{"compound": "Cd8S4Se3Te", "space_group": "Pm", "method": "GGA-PBE", "Cd–neighbour distance averaged over the 4 closest atoms [angstrom]": 2.650}
{"compound": "ZnCdSn2As2P2", "space_group": "P1", "method": "r²SCAN", "Cd–neighbour distance averaged over the 4 closest atoms [angstrom]": 2.597}
{"compound": "Cd3HgSeTe3", "space_group": "Cm", "method": "r²SCAN", "Cd–neighbour distance averaged over the 4 closest atoms [angstrom]": 2.796, "Hg–neighbour distance averaged over the 4 closest atoms [angstrom]": 2.812}
{"compound": "CdHg3SeTe3", "space_group": "Cm", "method": "r²SCAN", "Cd–neighbour distance averaged over the 4 closest atoms [angstrom]": 2.788, "Hg–neighbour distance averaged over the 4 closest atoms [angstrom]": 2.812}
{"compound": "Zn3Cd5S4Se2Te2", "space_group": "Cm", "method": "r²SCAN", "Cd–neighbour distance averaged over the 4 closest atoms [angstrom]": 2.640, "Zn–neighbour distance averaged over the 4 closest atoms [angstrom]": 2.475}